Gd-211 (BaGd2CuO5) by HSEsol => computed least direct gap 3.67 eV